Task: estimate the GGA-PBEsol result for tetragonal MgAu2Al (No. 123) (remark: without LO-TO splitting).
Answer: highest optical phonon frequency at Γ 275 cm^-1

Task: estimate the mBEEF result for orthorhombic Al2PAs (No. 26).
Answer: calculated minimum direct band gap 2.340 eV

Task: estimate the GGA-PBEsol result for monoclinic InAl3P2Sb2 (No. 8) (strained +0.75% in shear between [010] and [001]).
Answer: energy difference ΔE with respect to the unstrained lattice 0.142 meV/atom and τ 0.236 GPa

Task: estimate the SCAN+rVV10 result for WPtAl (P4/nmm).
Answer: electronic DOS in a window of about ±0.2 eV centered on the Fermi energy 0.399 states/eV per atom

Task: estimate the r²SCAN result for orthorhombic LiNaNb2O6 (No. 25).
Answer: formation energy from the elements -2.7 eV atom⁻¹

Task: estimate the r²SCAN result for BaCdOSe (P63mc) (+1.5% biaxial strain in the (0001) plane).
Answer: energy difference ΔE with respect to the unstrained lattice 3.377 meV/atom and mean biaxial stress (tension positive) 1.399 GPa

Task: estimate the r²SCAN result for orthorhombic RbCsAuBi (No. 40) (remark: doubtful).
Answer: harmonic mean of the directional hole effective masses 1.564 m_0

Q: What does r²SCAN give for monoclinic NaInTe2 (No. 5)?
A: The harmonic mean of the directional hole effective masses is 0.414 m_0.

Q: What does SOGGA give for monoclinic HgPb2ZnTe4 (No. 12)?
A: The volume per atom is 28 Å³ per atom.

Q: What does optB88-vdW give for monoclinic TeBr3 (No. 8) (P = 0.5 GPa)?
A: The volume per atom is 34 Å³ per atom.

Task: estimate the PET-OMat-S (machine-learned potential) result for HfTiVN3 (P3m1) (+1.6% biaxial strain in the (0001) plane, other dimensions held) (remark: without LO-TO splitting).
Answer: highest optical phonon frequency at Γ 537 cm^-1

Q: What does r²SCAN give for cubic LaSc3S4 (No. 221) (biaxial ε_∥ = +0.75%, (001) plane)?
A: The density is 4.085 g cm⁻³, the mean nearest-neighbour distance is 2.716 Å, the minimum distance from S to its nearest neighbors is 2.716 Å, the longest S bond length in the first coordination shell is 2.742 Å and the strain perpendicular to the (001) plane is -0.187 %.

Q: What does PBEsol+D3(BJ) give for MgIn2Te4 (P-42m)?
A: The volume per atom is 33 Å³ per atom.

Task: estimate the r²SCAN result for trigonal sodium hexachloroplumbate(IV) (No. 164) (remark: doubtful: two programs disagree under PBEsol).
Answer: m_e* 0.63 m_0

Task: estimate the r²SCAN result for cubic FrCsPb2F6 (No. 225) (biaxial ε_∥ = -1.6%, (111) plane) (remark: without LO-TO splitting).
Answer: highest optical phonon frequency at Γ 433 cm^-1

Task: estimate the MACE-MPA-0 (machine-learned potential) result for tetragonal MgRhCu2 (No. 139) (remark: doubtful: it relaxed to a cell whose proportions differ from the given one's by over 8%).
Answer: minimum optical phonon frequency ω_min at the Γ point (imaginary modes negative) 132.6 cm^-1

Task: estimate the AK13 result for cubic V4Co4SiGe3 (No. 215).
Answer: calculated energy band gap 0.8 eV

Task: estimate the PET-OMAD-S (machine-learned potential) result for MgIn2GeN4 (I-42m) (-1.5% biaxial strain in the (100) plane, other dimensions held) (remark: without LO-TO splitting).
Answer: highest optical phonon frequency at Γ 693 cm^-1

Q: What does RS-DDH give for tetragonal AgAsN2 (No. 122)?
A: The calculated energy band gap is 1.8 eV.

Task: estimate the PBEsol+U result for monoclinic Cu2NiPbO4 (No. 10) (remark: not the ground state).
Answer: largest atomic spin magnetic moment 1.785 μB

Q: What does HSE give for SrNb2O6 (C2/m)?
A: The formation energy from the elements is -3.0 eV atom⁻¹.

Q: What does GGA-PBEsol give for cubic Rb2CaZnF6 (No. 225)?
A: The G_VRH is 30.32 GPa, the Hill-averaged Young's modulus is 78.64 GPa, the C11 is 115.2 GPa, the C12 is 39.20 GPa and the C44 is 26.05 GPa.

Task: estimate the GFN1-xTB (tight binding) result for rhombohedral In3AlP3Sb (No. 160) (remark: without LO-TO splitting).
Answer: highest optical phonon frequency at Γ 363 cm^-1

Q: What does DFT-LDA give for tetragonal TiZn2Ga (No. 123)?
A: The volume per atom is 14 Å³ per atom.